{"formula": "WV4Zr", "sg": "F-43m", "case": "external pressure of 3 GPa", "xc": "OFR2", "calculated electronic band gap [eV]": 0.0}
{"formula": "CuSrH3", "sg": "Cmc21", "case": "external pressure of 2.5 GPa", "xc": "HISS", "calculated electronic band gap [eV]": 2.5}